Computed values

crystal	symmetry	functional	result
ilmenite-type LiNbO3	R-3	PBEsol+DMFT	largest lasting moment of a d shell in the paramagnet 0.000 μB; largest instantaneous moment of a d shell 1.366 μB
InSbSn	P3m1	r²SCAN	density of states within about 0.2 eV of the Fermi level 0.352 states/eV per atom; mean Fermi velocity 9.698 10⁵ m/s; shear modulus (Hill average) 23.79 GPa; Young's modulus (Hill average) 59.02 GPa; elastic constant C11 72.98 GPa; elastic constant C12 13.09 GPa